{"compound": "amorphous indium gallium zinc oxide with an atomic ratio of In:Ga:Zn = 1:2:1", "system": "Ga atom (with a share of the trapped electrons; neighbours O at 1.88, 2.01 and 2.04 Å; nearest metal Ga at 2.52 Å; 1.55 Å from the defect) at an O vacancy (charge 0; the missing O was bonded to 3 Ga; nearest metals Ga at 1.5 Å, Ga at 1.7 Å, Ga at 2.6 Å, Ga at 3.4 Å and Zn at 3.4 Å)", "method": "r2SCAN", "remark": "a learned potential made the glass", "change in s-orbital occupation in the atomic sphere relative to the same atom in the defect-free structure": 0.10}
{"compound": "amorphous In-Ga oxide (In:Ga = 3:1)", "system": "In atom (with a share of the trapped electrons; neighbours O at 2.08, 2.10, 2.19, 2.27 and 2.38 Å; nearest metal In at 3.05 Å; 5.49 Å from the defect) at interstitial H (charge -1; as a hydroxyl; nearest metals In at 2.6 Å, Ga at 2.6 Å, In at 2.8 Å, In at 2.8 Å and In at 3.1 Å)", "method": "r2SCAN", "remark": "a learned potential made the glass; it may ionize in a larger cell; metals trap two of the electrons, and in HSE06 such forms are almost never as stable as charge +1; includes a lasting rearrangement of the glass", "change in s-orbital occupation in the atomic sphere relative to the same atom in the defect-free structure": 0.05}
{"compound": "amorphous In-Zn oxide (In:Zn = 1:2)", "system": "In atom (with a share of the trapped electrons; neighbours O at 2.09, 2.30 and 2.31 Å; nearest metal Zn at 2.66 Å; 1.48 Å from the defect) at an O vacancy (charge 0; the missing O was bonded to 2 In and 2 Zn; nearest metals In at 1.5 Å, Zn at 1.9 Å, In at 2.6 Å, Zn at 3.0 Å and Zn at 3.0 Å)", "method": "r2SCAN", "remark": "a learned potential made the glass", "change in s-orbital occupation in the atomic sphere relative to the same atom in the defect-free structure": 0.20}
{"compound": "amorphous indium gallium zinc oxide with an atomic ratio of In:Ga:Zn = 3:1:2", "system": "In atom (with a share of the trapped electrons; neighbours O at 2.10, 2.12, 2.29 and 2.55 Å; nearest metal In at 2.84 Å; 2.72 Å from the defect) at interstitial H (charge -1; as a hydroxyl; nearest metals Ga at 2.4 Å, In at 2.6 Å, Zn at 2.7 Å, In at 2.7 Å and In at 2.9 Å)", "method": "r2SCAN", "remark": "a learned potential made the glass; metals trap two of the electrons, and in HSE06 such forms are almost never as stable as charge +1; includes a lasting rearrangement of the glass", "change in s-orbital occupation in the atomic sphere relative to the same atom in the defect-free structure": 0.14}